{"formula": "Al4VO7", "sg": "Cmcm", "xc": "r2SCAN+U", "average frequency weighted by the Al partial VDOS [cm⁻¹]": 479, "average frequency weighted by the V partial VDOS [cm⁻¹]": 226, "average frequency weighted by the O partial VDOS [cm⁻¹]": 504}
{"formula": "PtS2", "sg": "R-3m", "xc": "r2SCAN+rVV10", "average frequency weighted by the Pt partial VDOS [cm⁻¹]": 154, "average frequency weighted by the S partial VDOS [cm⁻¹]": 302}
{"formula": "KY2CuS4", "sg": "Cmcm", "xc": "r2SCAN", "average frequency weighted by the K partial VDOS [cm⁻¹]": 121, "average frequency weighted by the Y partial VDOS [cm⁻¹]": 146, "average frequency weighted by the Cu partial VDOS [cm⁻¹]": 120, "average frequency weighted by the S partial VDOS [cm⁻¹]": 233}
{"formula": "Sr3Pd2O6", "sg": "C2/c", "xc": "r2SCAN", "average frequency weighted by the Sr partial VDOS [cm⁻¹]": 142, "average frequency weighted by the Pd partial VDOS [cm⁻¹]": 230, "average frequency weighted by the O partial VDOS [cm⁻¹]": 403}
{"formula": "AgBF4", "sg": "Pnma", "xc": "r2SCAN", "average frequency weighted by the Ag partial VDOS [cm⁻¹]": 71, "average frequency weighted by the B partial VDOS [cm⁻¹]": 897, "average frequency weighted by the F partial VDOS [cm⁻¹]": 344}
{"formula": "ZnIn2VO6", "sg": "P1", "xc": "r2SCAN+U", "average frequency weighted by the Zn partial VDOS [cm⁻¹]": 173, "average frequency weighted by the In partial VDOS [cm⁻¹]": 169, "average frequency weighted by the V partial VDOS [cm⁻¹]": 321, "average frequency weighted by the O partial VDOS [cm⁻¹]": 433}
{"formula": "Ba2MgSb2", "sg": "Ibam", "xc": "r2SCAN+rVV10", "average frequency weighted by the Ba partial VDOS [cm⁻¹]": 74, "average frequency weighted by the Mg partial VDOS [cm⁻¹]": 227, "average frequency weighted by the Sb partial VDOS [cm⁻¹]": 92}
{"formula": "LaBi3S6", "sg": "P21/m", "xc": "r2SCAN+rVV10", "average frequency weighted by the La partial VDOS [cm⁻¹]": 109, "average frequency weighted by the Bi partial VDOS [cm⁻¹]": 76, "average frequency weighted by the S partial VDOS [cm⁻¹]": 206}